compound & measured & method & calculated smallest direct gap [eV] \\
\hline
4H-carbon & C (diamond, Fd-3m): smallest direct gap = 7.3 eV & GGA-PBEsol & 5.262 \\